{"formula": "CaNi4O8", "sg": "R-3m", "xc": "r²SCAN", "compression modulus [GPa]": 108}
{"formula": "CaMn2Ge2", "sg": "I4/mmm", "xc": "r²SCAN", "compression modulus [GPa]": 67}
{"formula": "AcPt2In4", "sg": "Pnma", "xc": "r²SCAN", "compression modulus [GPa]": 92}
{"formula": "ternary skutterudite Ge3Ir2Se3", "sg": "R-3", "xc": "r²SCAN+rVV10", "compression modulus [GPa]": 125}
{"formula": "Hf3Si2", "sg": "P4/mbm", "xc": "r²SCAN+rVV10", "compression modulus [GPa]": 152}
{"formula": "Dy4MgS7", "sg": "Cm", "xc": "r²SCAN", "compression modulus [GPa]": 79}
{"formula": "OsSbTe", "sg": "P21/c", "xc": "r²SCAN+rVV10", "compression modulus [GPa]": 137}
{"formula": "lithium cobalt phosphate", "sg": "Cc", "xc": "r²SCAN+U", "compression modulus [GPa]": 65}
{"formula": "Nd2Mg", "sg": "Cmcm", "xc": "r²SCAN", "compression modulus [GPa]": 37}
{"formula": "VCoB3", "sg": "Cmcm", "xc": "r²SCAN", "compression modulus [GPa]": 306}
{"formula": "CaCuAl4", "sg": "Cmcm", "xc": "r²SCAN+rVV10", "compression modulus [GPa]": 79}
{"formula": "Ni4Cu3Si", "sg": "I4/mmm", "xc": "r²SCAN", "compression modulus [GPa]": 204}
{"formula": "SrLaCuSi3", "sg": "Fmmm", "xc": "r²SCAN", "compression modulus [GPa]": 79}
{"formula": "columbite-type nickel metavanadate", "xc": "r²SCAN+U", "compression modulus [GPa]": 168}
{"formula": "wurtz-stannite AgCd2GaS4", "xc": "r²SCAN", "compression modulus [GPa]": 63}
{"formula": "Nb2NiSi2", "sg": "P4/mbm", "xc": "r²SCAN", "compression modulus [GPa]": 203}
{"formula": "Ra2Ge", "sg": "Fm-3m", "xc": "r²SCAN", "compression modulus [GPa]": 20}
{"formula": "FeCo3Ni3", "sg": "P63/m", "xc": "r²SCAN", "compression modulus [GPa]": 217}
{"formula": "CdInSbTe", "sg": "Pmn21", "xc": "r²SCAN", "compression modulus [GPa]": 41}
{"formula": "LiZrGe", "sg": "P4/nmm", "xc": "r²SCAN+D4", "compression modulus [GPa]": 83}
{"formula": "Sc2RhAl", "sg": "Fm-3m", "xc": "r²SCAN", "compression modulus [GPa]": 112}
{"formula": "LiLa2NbO6", "sg": "P21/c", "xc": "r²SCAN", "compression modulus [GPa]": 103}
{"formula": "CrVO3", "sg": "R3c", "xc": "r²SCAN+U", "compression modulus [GPa]": 229}
{"formula": "VWNi6", "sg": "P4/mmm", "xc": "r²SCAN", "compression modulus [GPa]": 248}
{"formula": "Pb6S5", "sg": "C2/m", "xc": "r²SCAN+rVV10", "compression modulus [GPa]": 48}
{"formula": "Ni2RhS4", "sg": "Imma", "xc": "r²SCAN+rVV10", "compression modulus [GPa]": 114}
{"formula": "cubic perovskite RbPaO3", "xc": "r²SCAN", "compression modulus [GPa]": 143}
{"formula": "Li4Zn(PO4)2", "sg": "P21/c", "xc": "r²SCAN+U", "compression modulus [GPa]": 65}
{"formula": "BaRh6B4", "sg": "P6/mmm", "xc": "r²SCAN", "compression modulus [GPa]": 187}
{"formula": "Hg2GeSiAs4", "sg": "I-4", "xc": "r²SCAN+rVV10", "compression modulus [GPa]": 67}
{"formula": "SrLaNiRuO6", "sg": "Pc", "xc": "r²SCAN", "compression modulus [GPa]": 162}
{"formula": "Ti3MnCo4", "sg": "Im-3m", "xc": "r²SCAN", "compression modulus [GPa]": 164}